First-principles data

Within HSE06, the chlorine-gallium pair (Cl(C)–Ga(Si)) in 4H-carborundum (4H polytype, charge +1, spin 1/2, on the hexagonal site of C and the hexagonal site of Si, about Cs symmetry, nucleus: Si with 4 C at 1.87 to 1.90 Å, 3.15 Å from the atom with the most spin, mean of 2 alike) (remark: the isotropic part lacks core polarization) is found to have a smallest-magnitude principal value of the ²⁹Si hyperfine tensor of -21.1 MHz, an intermediate-magnitude principal value of the ²⁹Si hyperfine tensor of -21.3 MHz and a largest-magnitude principal component of A(²⁹Si) of -25.4 MHz.
Within HSE06, a manganese atom occupying a silicon lattice site in sinoite (disilicon dinitride oxide) (charge +1, spin 1, about C1 symmetry, nucleus: Si with 1 O at 1.61 Å and 3 N at 1.71 to 1.76 Å, 3.12 Å from the atom with the most spin) (remark: the isotropic part lacks core polarization) is found to have a smallest-magnitude principal value of the ²⁹Si hyperfine tensor of -5.61 MHz, an intermediate-magnitude principal value of the ²⁹Si hyperfine tensor of -5.73 MHz and a largest-magnitude principal component of A(²⁹Si) of -8.49 MHz.
Within HSE06, the phosphorus-titanium pair (P(Si)–Ti(Hf)) in tetragonal HfSiO4 (hafnium orthosilicate) (I41/amd, No. 141) (charge -3, spin 1, about C1 symmetry, nucleus: Si with 4 O at 1.65 to 1.74 Å and 1 P at 2.33 Å, 3.53 Å from the atom with the most spin) (remark: the isotropic part lacks core polarization) is found to have a smallest-magnitude principal value of the ²⁹Si hyperfine tensor of -4.87 MHz, an intermediate-magnitude principal value of the ²⁹Si hyperfine tensor of -5.48 MHz and a largest-magnitude principal component of A(²⁹Si) of -6.26 MHz.
Within HSE06, the tellurium-fluorine pair (Te(Si)–F(i)) in diamond cubic elemental silicon (charge 0, spin 1/2, about C3v symmetry, nucleus: Si with 4 Si at 2.36 Å, 4.49 Å from the atom with the most spin, mean of 3 alike) (remark: the cell is far too small for this state; sensitive to the k-mesh; the isotropic part lacks core polarization) is found to have a smallest-magnitude principal value of the ²⁹Si hyperfine tensor of -24.0 MHz, an intermediate-magnitude principal value of the ²⁹Si hyperfine tensor of -24.1 MHz and a largest-magnitude principal component of A(²⁹Si) of -24.1 MHz.
The arsenic-gallium pair (As(Si)–Ga(Si)) in α-quartz silicon dioxide (charge +1, spin 1/2, about C1 symmetry, nucleus: Si with 4 O at 1.59 to 1.70 Å, 1.7 Å from the atom with the most spin) was studied in HSE06 (remark: HSE06, which gave the structure, may spread the hole too far; the isotropic part lacks core polarization), where its smallest-magnitude principal value of the ²⁹Si hyperfine tensor equals 29.0 MHz, its intermediate-magnitude principal value of the ²⁹Si hyperfine tensor equals 30.4 MHz and its largest-magnitude principal component of A(²⁹Si) equals 31.7 MHz.
Within HSE06, a manganese atom occupying a silicon lattice site in zinc-blende SiGe (an ordered alloy, charge +1, spin 1, about Td symmetry, nucleus: Si with 4 Ge at 2.40 Å, 6.79 Å from the atom with the most spin, mean of 12 alike) (remark: may be spin-contaminated; the isotropic part lacks core polarization) is found to have a smallest-magnitude principal value of the ²⁹Si hyperfine tensor of -0.06 MHz, an intermediate-magnitude principal value of the ²⁹Si hyperfine tensor of -0.55 MHz and a largest-magnitude principal component of A(²⁹Si) of -0.72 MHz.